DFT results

crystal; symmetry; case; method; remark; result
elpasolite-type Cs2NaAlF6; -; (001) plane strained biaxially by +2%; GGA-PBEsol; without LO-TO splitting; highest Γ-point phonon frequency 524 cm⁻¹
rhombohedral scandium vanadium oxide ScV3O6; R3; -; HSE06 hybrid DFT; -; net magnetic moment μ 0.60 μB per atom
Ba4SeTe3; Pmmm; at 4.5 GPa; HISS+SOC; -; calculated minimum direct band gap 2.064 eV
rhombohedral ScInSSe; R3m; -; HSE06 hybrid DFT; -; calculated VBM–CBM gap 0.49 eV
cubic Ag-Sn compound AgSn2; Fm-3m; (111) plane strained biaxially by -0.8%; r2SCAN+SOC; doubtful; "electronic density of states near the Fermi level (within about 0.2 eV) 0.478 states/eV per atom; Fermi velocity averaged over the Fermi surface 10.50 10⁵ m/s"
hexagonal Ca-Au-Al compound CaAuAl; P-62m; -; GGA-PBEsol; -; "electronic density of states near the Fermi level (within about 0.2 eV) 0.580 states/eV per atom; polycrystalline shear modulus in the Voigt-Reuss-Hill approximation 34.94 GPa; aggregate Young's modulus Y (VRH) 90.43 GPa; elastic constant C11 110.8 GPa; elastic constant C12 50.54 GPa; elastic constant C13 52.89 GPa"
hexagonal Ir-Pd compound IrPd; P-6m2; -; PET-OMat-S (machine-learned potential); -; frequency of the lowest Γ-point optical mode (negative values denote imaginary frequencies) 96.76 cm⁻¹
rhombohedral NaYSSe; R3m; -; GGA-PBEsol; -; atomic volume 23.5 Å³/atom